Calculated properties

half-Heusler YNiSb(100)/cubic BaSnO₃(100) by r2SCAN+rVV10 → interface separation energy 1.93 J m⁻², shortest interatomic distance across the interface 1.89 Å, dipole potential step across the interface 0.453 eV
hexagonal Ti(10-11)/rock-salt KH(100) contact by r2SCAN+rVV10 with HSE06 band edges (remark: this method failed a lab check: a barrier's change between two metals on one substrate) → n-type barrier height 0.764 eV, p-type barrier height 3.74 eV